According to rev-vdW-DF2, one rhodium atom adsorbed on the (111) surface of rhodium already carrying 23.8 boron atoms per square nanometer (1.01 nm² cell) (remark: the surface itself rearranges; the layer rearranges into a lower form than its reference; an adsorbed state may be short-lived; the layer has a lower arrangement that the search missed) has a shortest Rh-B distance (adsorbate Rh, surface B) of 1.94 Å and a shortest Rh_ads–Rh_surf distance of 3.00 Å.